At the GGA-PBE level, MnFeTe2 (P-3m1) (+1% biaxial strain in the (0001) plane, other dimensions held) shows a net magnetization of 1.20 μB per atom.
At the r²SCAN level, Ge2STe (P4/mmm) shows a mean atomic volume of 23.4 Å³/atom.
At the GGA-PBE level, B2 MnNi shows a D(E) averaged from about 0.2 eV below to about 0.2 eV above E_F of 0.758 states/eV per atom, a ⟨v_F⟩ of 3.590 10⁵ m/s, a spin polarisation near the Fermi level of -57.98 %, an arithmetic mean of the Voigt and Reuss shear moduli of 38.14 GPa, a Young's modulus (Voigt–Reuss–Hill average) of 105.4 GPa and a c11 of 154.3 GPa.
According to PET-OMat-S (machine-learned potential), Hf2ZrTi2N5 (I4/mmm) (+0.75% biaxial strain in the (001) plane) has a mean atomic volume of 11.2 Å³/atom.
At the mBJ level, ordered AlTe₀.₅Se₀.₅ (R3m) shows a conduction-band effective mass of 0.41 m_e.
According to GFN1-xTB (tight binding), indium monophosphide (under biaxial strain of +2% in the (001) plane) has a strain-induced change in total energy of 4.953 meV/atom and a mean in-plane stress σ_∥ (positive = tensile) of 1.495 GPa.
According to MACE-MPA-0 (machine-learned potential), AlSi₂O₆ (C222) ((001) plane strained biaxially by -3%, remaining dimensions unchanged) has a strain-induced change in total energy of 20.34 meV/atom and a mean in-plane stress σ_∥ (positive = tensile) of -7.320 GPa.
At the MACE-MPA-0 (machine-learned potential) level, Ge₂HfNbO₆ (P4/mmm) (remark: without LO-TO splitting) shows a highest-frequency Γ mode without LO–TO splitting of 737 1/cm.
According to r2SCAN+rVV10, MoTe₄Br (P1̄) (P = 1 GPa) has a mean atomic volume of 29.4 Å³/atom.
At the MACE-MPA-0 (machine-learned potential) level, Ga₅AlN₂P₄ (Cm) (ε_[010] = -3%, uniaxial) shows a strain-induced change in total energy of 5.192 meV/atom and a uniaxial stress σ (positive in tension) of -3.094 GPa.
At the PW91 level, GaAlP2 (P-4m2) (+1.2% biaxial strain in the (110) plane) shows a mean atomic volume of 21.1 Å³/atom.
At the optB88-vdW level, Ta3SbO10 (Pmm2) (+1.2% uniaxial strain along [001]) shows a conduction-band effective mass of 0.62 m_e.